Computed values

PBEsol gives NiYB2 (No. 38) a density of states within about 0.4 eV of the Fermi energy of 0.563 states/eV per atom, a VRH shear modulus G of 62.11 GPa, a Hill Young's modulus E_H of 162.0 GPa, a largest normal-mode wavenumber at the simulation cell's Brillouin-zone center of 1018 1/cm, a Poisson's ratio (Hill) of 0.304 and a polycrystalline longitudinal sound velocity of 6.461 km s⁻¹.
SevenNet-l3i5 (machine-learned potential) predicts that La2CaGeO (No. 123) has a volume per atom of 24.0 A^3/atom.
r²SCAN+SOC gives PbSnGe2Te6 (No. 149) (-0.5% (0001) biaxial strain) a calculated bandgap energy of 0.00 eV.
vdW-DF gives CuTa (No. 187) a formation energy from the elements of 0.24 eV atom⁻¹.
HSE06 gives AlIrOsTi (No. 216) a calculated bandgap energy of 0.93 eV.
PBEsol gives Sr2SeH2 (No. 164) a harmonic mean of the directional hole effective masses of 0.516 mₑ, a VRH shear modulus G of 26.17 GPa, a Hill Young's modulus E_H of 64.58 GPa, a C11 of 70.19 GPa and a C12 of 20.49 GPa.
MACE-MPA-0 (machine-learned potential) predicts that GeS2 (P42/mnm) has a largest normal-mode wavenumber at the simulation cell's Brillouin-zone center of 328.2 1/cm.
MACE-MPA-0 (machine-learned potential) predicts that NiRh2LaB (No. 123) has a C44 of 27.46 GPa, a Poisson's ratio (Hill) of 0.359, a polycrystalline longitudinal sound velocity of 4.671 km s⁻¹, an aggregate shear-wave velocity V_S of 2.189 km s⁻¹ and a Debye temperature from elastic constants of 296.3 K.